a-InGaZnO4 cooled at a rate of 270 × 10¹² K/s, O atom (bonded to 2 Ga and 1 Zn; 3.21 Å from the defect) at interstitial H (charge -1; as H on metal; nearest metals Zn at 1.6 Å, Zn at 1.8 Å, In at 2.7 Å, Zn at 3.2 Å and Zn at 3.6 Å) by HSE06 on r²SCAN geometries (remark: such values missed their lab check; a learned potential made the glass; the structure isn't a minimum in HSE06; usually not the lowest form at this charge) -> nuclear quadrupole coupling constant C_Q of ¹⁷O 4.75 MHz